First-principles data

Crystal; Theory; Remark; Result
rhombohedral BaTiO3 (11-20) with a rhombohedral RbYS2 (10-14) overlayer; r2SCAN+rVV10 with HSE06 band edges; -; "valence band offset of RbYS2 with respect to BaTiO3 2.23 eV; conduction band offset of RbYS2 with respect to BaTiO3 1.79 eV"
R-3m SrZrN2(10-14) on Cmc21 Ag2GeS3(100); r2SCAN+rVV10 with HSE06 band edges; -; "valence band offset of SrZrN2 with respect to Ag2GeS3 1.06 eV; conduction band offset of SrZrN2 with respect to Ag2GeS3 0.58 eV"
cubic InP (110) with a trigonal CuScS2 (11-20) overlayer; r2SCAN+rVV10 with HSE06 band edges; -; "valence band offset of CuScS2 with respect to InP 0.28 eV; conduction band offset of CuScS2 with respect to InP 0.75 eV"
tetragonal SnO (001) with an orthorhombic La2TiO5 (100) overlayer; r2SCAN+rVV10 with HSE06 band edges; -; "valence band offset of La2TiO5 with respect to SnO -3.00 eV; conduction band offset of La2TiO5 with respect to SnO 1.85 eV"
pyrite-type RuSe2 (100) with a tetragonal AgGaSe2 (101) overlayer; r2SCAN+rVV10 with HSE06 band edges; -; "valence band offset of AgGaSe2 with respect to RuSe2 0.49 eV; conduction band offset of AgGaSe2 with respect to RuSe2 0.65 eV"
SiO2 (001) (P41212) with a rhombohedral Al2O3 (01-12) overlayer; r2SCAN+rVV10 with HSE06 band edges; -; "valence band offset of Al2O3 with respect to SiO2 0.51 eV; conduction band offset of Al2O3 with respect to SiO2 1.15 eV"
rhombohedral BiFeO3 (11-20) with an orthorhombic YFeO3 (001) overlayer; r2SCAN+rVV10 with HSE06 band edges; -; "valence band offset of YFeO3 with respect to BiFeO3 0.01 eV; conduction band offset of YFeO3 with respect to BiFeO3 0.26 eV"
hexagonal YCuO2 (11-22) with a pyrite-type RuSe2 (100) overlayer; r2SCAN+rVV10 with HSE06 band edges; -; "valence band offset of RuSe2 with respect to YCuO2 0.39 eV; conduction band offset of RuSe2 with respect to YCuO2 -2.31 eV"
orthorhombic PdSe2 (001) with a hexagonal InGaO3 (11-20) overlayer; r2SCAN+rVV10 with HSE06 band edges; -; valence band offset of InGaO3 with respect to PdSe2 -1.68 eV
perovskite CaSnO3 (001) with a SiO2 (101) (P43212) overlayer; r2SCAN+rVV10 with HSE06 band edges; -; "valence band offset of SiO2 with respect to CaSnO3 -0.37 eV; conduction band offset of SiO2 with respect to CaSnO3 3.02 eV"
tetragonal Ca4As2O (101) with a wurtzite-stannite Cu2MgSiSe4 (010) overlayer; r2SCAN+rVV10 with HSE06 band edges; -; "valence band offset of Cu2MgSiSe4 with respect to Ca4As2O -0.74 eV; conduction band offset of Cu2MgSiSe4 with respect to Ca4As2O -0.48 eV"
orthorhombic BaSi2O5 (100) with a rutile CoF2 (100) overlayer; r2SCAN+rVV10 with HSE06 band edges; -; "valence band offset of CoF2 with respect to BaSi2O5 -1.68 eV; conduction band offset of CoF2 with respect to BaSi2O5 -3.40 eV"
marcasite-type OsSb2 (101) with a cubic BeS (100) overlayer; r2SCAN+rVV10 with HSE06 band edges; -; "valence band offset of BeS with respect to OsSb2 -0.77 eV; conduction band offset of BeS with respect to OsSb2 2.42 eV"
chalcopyrite ZnSnSb2 (100) with a tetragonal InGaSb2 (001) [zincblende (100)] overlayer, fit 3; r2SCAN+rVV10 with HSE06 band edges; not checked against measurements; "valence band offset of InGaSb2 with respect to ZnSnSb2 -0.01 eV; conduction band offset of InGaSb2 with respect to ZnSnSb2 -0.26 eV"
tetragonal GeO2 (100) with a cubic ZnSe2 (100) overlayer; r2SCAN+rVV10 with HSE06 band edges; -; "valence band offset of ZnSe2 with respect to GeO2 3.20 eV; conduction band offset of ZnSe2 with respect to GeO2 1.11 eV"
rhombohedral MgB9N (0001) with a cubic SiC2N4 (111) overlayer; r2SCAN+rVV10 with HSE06 band edges; -; "valence band offset of SiC2N4 with respect to MgB9N -2.39 eV; conduction band offset of SiC2N4 with respect to MgB9N 0.82 eV"